Computed values

crystal & space group & case & theory & theoretical band gap [eV] & experiment \\
\hline
Mo2GaC MAX phase & P63/mmc & -2.4% biaxial strain in the (0001) plane & PBEsol & 0.0 & unstrained Mo2GaC (MAX phase, P63/mmc): band gap 0 eV (a metal, no gap) \\